Simulation summary

crystal & space group & case & theory & surface energy [J/m2] \\
\hline
TiMo & Cmmm & (010) surface, 4.7 Å film & SevenNet-0 (machine-learned potential) & 2.35 \\
(11$\bar{2}$0)-oriented trigonal In$_2$AlAs$_3$ surface & P3m1 & film thickness 6.3 Å & DFT (PBEsol) & 0.63 \\